{"formula": "amorphous Si3N4 with 4.3 NH2 and 4.3 NH per nm²", "case": "etch step (*N)3Si(NH2) + HF(g) + HF(g) → (*N)3SiF + HF(g) + NH3(g) (HF replacing NH2, with a second HF as the proton's relay), at the Si that starts bonded to N at 1.72, N at 1.75, N at 1.77 and N at 1.77 Å, whose 1.72 Å bond breaks, 1.16 nm² cell", "xc": "HSE06-D3(BJ)//r²SCAN+rVV10", "remark": "one patch of a glass that a learned potential made; one site of one small amorphous model; the saddle covers only a later part of the step; the surface is metastable, as it has a lower form", "calculated gap of the thin slab with its surface states (at the transition state) [eV]": 4.37}
{"formula": "slab of Si(111) whose top-layer atoms are each capped with one H", "case": "etch step (*Si)GeF3 → *SiF + GeF2(g) (GeF2 leaving), 1.15 nm² cell", "xc": "HSE06-D3(BJ)//r²SCAN+rVV10", "remark": "its k-points omit Γ, so the gap may be too wide", "calculated gap of the thin slab with its surface states (before the step) [eV]": 1.85, "highest occupied level of the slab (before the step, relative to vacuum) [eV]": -6.23, "lowest unoccupied level of the slab (before the step, relative to vacuum) [eV]": -4.38}
{"formula": "α-quartz SiO2(0001) with 9.7 geminal silanols per nm²", "case": "etch step (*O)2SiF2 + HCl(g) + NH3(g) → (*O)SiClF2 + *OH + NH3(g) (HCl breaking the Si-O back bond, with NH3 as the proton's relay), 1.44 nm² cell", "xc": "HSE06-D3(BJ)//r²SCAN+rVV10", "calculated gap of the thin slab with its surface states (before the step) [eV]": 7.41, "highest occupied level of the slab (before the step, relative to vacuum) [eV]": -9.11, "lowest unoccupied level of the slab (before the step, relative to vacuum) [eV]": -1.70, "calculated gap of the thin slab with its surface states (after the step, with any gaseous product gone) [eV]": 7.44, "highest occupied level of the slab (after the step, with any gaseous product gone, relative to vacuum) [eV]": -9.09, "lowest unoccupied level of the slab (after the step, with any gaseous product gone, relative to vacuum) [eV]": -1.65}
{"formula": "Si0.5Ge0.5(100) surface with OH on the Si atom and H on the Ge atom of every dimer, on alternating sides of the dimer row", "case": "etch step (*Ge)(*GeH)(*Si)Si(OH) + HF(g) + H2O(g) → (*GeH)(*Si)SiF(OH) + *GeH + H2O(g) (HF breaking the Si-Ge back bond, with H2O as the proton's relay), at the Si that starts bonded to O at 1.66, Si at 2.36, Ge at 2.39 and Ge at 2.47 Å, whose 2.39 Å bond breaks, 1.22 nm² cell", "xc": "r²SCAN+rVV10", "remark": "its k-points omit Γ, so the gap may be too wide; one random arrangement of the alloy", "calculated gap of the thin slab with its surface states (before the step) [eV]": 1.49, "calculated gap of the thin slab with its surface states (at the transition state) [eV]": 1.51, "calculated gap of the thin slab with its surface states (after the step, with any gaseous product gone) [eV]": 1.64}